First-principles data

When gaseous NbOF⁻ (quartet, anion of: fluorooxoniobium) is calculated with PBE0-D3(BJ)//ωB97X-D3(BJ) (remark: the doublet is spin-contaminated, so the true gap may differ much; a ground state's spin is unsure), the relative electronic energy of the doublet state (quartet = 0) is 0.26 eV. We ran r2SCAN-D4//ωB97X-D3(BJ) on gaseous Nb(NMe2)3⁻ (quartet, anion of: tris(dimethylamido)niobium) (remark: a ground state's spin is unsure) and found that its relative electronic energy of the doublet state (quartet = 0) is 0.11 eV. When gaseous RhOF⁻ (quartet, anion of: fluorooxorhodium) is calculated with ωB97M-V//ωB97X-D3(BJ) (remark: the doublet is spin-contaminated, so the true gap may differ much), the relative electronic energy of the doublet state (quartet = 0) is 0.32 eV. When gaseous MoHF3⁻ (quartet, anion of: trifluorohydridomolybdenum) is calculated with PBE0-D3(BJ)//ωB97X-D3(BJ), the relative electronic energy of the doublet state (quartet = 0) is 0.41 eV. When gaseous Rh(OH)⁺ (quartet, cation of: hydroxorhodium) is calculated with PBE0-D3(BJ)//ωB97X-D3(BJ) (remark: the doublet is spin-contaminated, so the true gap may differ much; a ground state's spin is unsure), the relative electronic energy of the doublet state (quartet = 0) is 0.15 eV. When gaseous CoMe⁻ (quartet, anion of: methylcobalt) is calculated with B2GP-PLYP-D3(BJ)//ωB97X-D3(BJ) (remark: the doublet is spin-contaminated, so the true gap may differ much; a ground state's spin is unsure), the relative electronic energy of the doublet state (quartet = 0) is -0.17 eV. We ran B2GP-PLYP-D3(BJ)//ωB97X-D3(BJ) on gaseous TiBr (name: titanium monobromide) (remark: the doublet is spin-contaminated, so the true gap may differ much) and found that its relative electronic energy of the doublet state (quartet = 0) is 0.38 eV. When gaseous Ti(OEt) (name: ethoxotitanium) is calculated with ωB97M-V//ωB97X-D3(BJ) (remark: the doublet is spin-contaminated, so the true gap may differ much; a ground state's spin is unsure), the relative electronic energy of the doublet state (quartet = 0) is -0.07 eV. We ran r2SCAN-D4//ωB97X-D3(BJ) on gaseous MoBr(CO)2 (name: bromodicarbonylmolybdenum) (remark: a ground state's spin is unsure) and found that its relative electronic energy of the doublet state (quartet = 0) is 0.02 eV. We ran PBE0-D3(BJ)//ωB97X-D3(BJ) on gaseous Nb(NEt2)3⁻ (quartet, anion of: tris(diethylamido)niobium) and found that its relative electronic energy of the doublet state (quartet = 0) is 0.31 eV. We ran ωB97M-V//ωB97X-D3(BJ) on gaseous RhI⁺ (quartet, cation of: rhodium monoiodide) (remark: the doublet is spin-contaminated, so the true gap may differ much; a ground state's spin is unsure) and found that its relative electronic energy of the doublet state (quartet = 0) is 0.13 eV. When gaseous Mo(allyl)2⁻ (quartet, anion of: bis(allyl)molybdenum) is calculated with B2GP-PLYP-D3(BJ)//ωB97X-D3(BJ) (remark: a ground state's spin is unsure), the relative electronic energy of the doublet state (quartet = 0) is -0.05 eV. We ran B2GP-PLYP-D3(BJ)//ωB97X-D3(BJ) on gaseous Ta(OMe)⁺ (quartet, cation of: methoxotantalum) (remark: the doublet is spin-contaminated, so the true gap may differ much; a ground state's spin is unsure) and found that its relative electronic energy of the doublet state (quartet = 0) is 0.13 eV. When gaseous Co(NH2)⁺ (quartet, cation of: amidocobalt) is calculated with ωB97M-V//ωB97X-D3(BJ) (remark: the doublet is spin-contaminated, so the true gap may differ much), the relative electronic energy of the doublet state (quartet = 0) is 0.56 eV. We ran r2SCAN-D4//ωB97X-D3(BJ) on gaseous CoO(OH)⁺ (quartet, cation of: hydroxooxocobalt) (remark: the doublet is spin-contaminated, so the true gap may differ much; a ground state's spin is unsure) and found that its relative electronic energy of the doublet state (quartet = 0) is 0.56 eV. We ran B2GP-PLYP-D3(BJ)//ωB97X-D3(BJ) on gaseous TaH2 (name: tantalum dihydride) (remark: the doublet is spin-contaminated, so the true gap may differ much; a ground state's spin is unsure) and found that its relative electronic energy of the doublet state (quartet = 0) is 0.16 eV.